Calculated properties

Task: estimate the DD-RSH-CAM result for a N-on-Se substitution in ScCuBaTe2Se (space group Cmcm).
Answer: transition level ε(0/−1) measured from the VBM 0.01 eV and transition level ε(0/−1) measured down from the CBM 1.21 eV